Calculated properties

BaBe4SnO7 (space group P6_3mc, no. 186) | r2SCAN+rVV10 | elastic shear modulus 129 GPa | modulus of elasticity in tension 317 GPa
SnGe17As2 (space group R3m, no. 160) | r2SCAN+rVV10 | elastic shear modulus 44 GPa | modulus of elasticity in tension 105 GPa
Zr4SiC3 (space group P6_3/mmc, no. 194) | DFT-r2SCAN | elastic shear modulus 134 GPa | modulus of elasticity in tension 323 GPa
KBaPbF5 (space group P3m1) | r2SCAN+U | elastic shear modulus 11 GPa | modulus of elasticity in tension 29 GPa
Mg2ZnO3 (space group C2/c, no. 15) | r2SCAN+rVV10 | elastic shear modulus 113 GPa | modulus of elasticity in tension 281 GPa
Tl6W2TeO18 (space group P321, no. 150) | r2SCAN+rVV10 | elastic shear modulus 33 GPa | modulus of elasticity in tension 92 GPa
Y2Cu2O2(OH)SeS (space group R3m, no. 160) | r2SCAN+D4 | elastic shear modulus 35 GPa | modulus of elasticity in tension 92 GPa
Cu2WTe4 (space group P-42c) | r2SCAN+rVV10 | elastic shear modulus 18 GPa | modulus of elasticity in tension 45 GPa
CsZr3CoAs2S2 (space group R-3m, no. 166) | DFT-r2SCAN | elastic shear modulus 48 GPa | modulus of elasticity in tension 122 GPa
BaSc2Se4 (space group Pnma, no. 62) | r2SCAN+rVV10 | elastic shear modulus 36 GPa | modulus of elasticity in tension 90 GPa
V2O5 (vanadium(V) oxide) (space group I4/m, no. 87) | DFT-r2SCAN | elastic shear modulus 14 GPa | modulus of elasticity in tension 36 GPa
Cu7Se4 (space group P-43m, no. 215) | DFT (LDA) | elastic shear modulus 14 GPa | modulus of elasticity in tension 40 GPa
MgZn3Pt2O8 (space group Cmm2, no. 35) | DFT-r2SCAN | elastic shear modulus 61 GPa | modulus of elasticity in tension 163 GPa
BaMgSn (space group P4/nmm, no. 129) | DFT-r2SCAN | elastic shear modulus 22 GPa | modulus of elasticity in tension 55 GPa
Nd2Ir (space group Pnnm, no. 58) | DFT-r2SCAN | elastic shear modulus 14 GPa | modulus of elasticity in tension 40 GPa
NbMo3Co4Si4 (space group Cm, no. 8) | DFT-r2SCAN | elastic shear modulus 164 GPa | modulus of elasticity in tension 408 GPa